Calculated properties

1. 1T-vanadium diselenide, +2% uniaxial deformation along [0001]: r2SCAN+D3(BJ) cell volume per atom 21 Å³ per atom
2. Ba$_{2}$Ga$_{3}$Si (P6/mmm): HISS density of electronic states g(E) within roughly 0.4 eV on either side of the Fermi level 0.342 states/eV per atom
3. MgSn$_{2}$S$_{3}$ (P$\bar{3}$m1): PBEsol E$_{f}$ -0.7 eV atom⁻¹
4. Sr3Mg3N2Sb2 (Fmmm): PBEsol (remark: doubtful: the cell and its end members may not have kept one structure) E$_{mix}$ (ref. Sr$_{3}$NSb and Mg$_{3}$NSb, both Pm$\bar{3}$m) 59.41 meV atom⁻¹